DFT results

* rock-salt SrSe in Fm-3m: LAK formation enthalpy -2.31 eV per atom; vs experimental value: formation enthalpy = -385.8 kJ/mol, or -1.999 eV/atom (298 K)
* Co2NiSi6 in P-3m1: GGA-PBE (remark: doubtful: it includes the strain energy of another functional's geometry) formation enthalpy -0.43 eV per atom
* Pt6GeSi2 in P-6: PET-OMat-S (machine-learned potential) formation enthalpy -0.54 eV per atom
* La2BiAlO6 in Fm-3m: GGA-PBEsol formation enthalpy -2.50 eV per atom
* HfSnS4 in Pc: GGA-PBEsol formation enthalpy -0.92 eV per atom
* Ca2AlSb in Amm2: PBE+D3(BJ) (remark: doubtful: it includes the strain energy of another functional's geometry) formation enthalpy -0.61 eV per atom
* Cs3Cl2Br in Immm: GGA-PBE formation enthalpy -1.95 eV per atom
* TiW2TaSi4 in Pmm2: DFT-LDA formation enthalpy -0.29 eV per atom
* Li6NCl3 in I4/m: GGA-PBE formation enthalpy -1.24 eV per atom
* GeSSe, ultrathin sheet: revPBE formation enthalpy -0.11 eV per atom
* ordered Sc0.8Al0.2N in R-3m: GGA-PBE (remark: doubtful: it includes the strain energy of another functional's geometry) formation enthalpy -1.73 eV per atom
* TlGaTe2 in I4/mcm: GGA-PBEsol formation enthalpy -0.33 eV per atom
* PbSi2N4 in Pm: WC (remark: doubtful: it includes the strain energy of another functional's geometry) formation enthalpy -0.35 eV per atom
* rutile-type ZrO2 in P4_2/mnm: RPBE (remark: doubtful: it includes the strain energy of another functional's geometry) formation enthalpy -3.23 eV per atom; vs experimental value: ZrO2 (α, monoclinic, P21/c): formation enthalpy = -263.04 kcal/mol (single crystal, 298.15 K)
* AuAlO2 in P3m1: GGA-PBE (remark: doubtful: it includes the strain energy of another functional's geometry) formation enthalpy -1.30 eV per atom
* Zr3NbC4 in Pm-3m: GGA-PBEsol formation enthalpy -0.86 eV per atom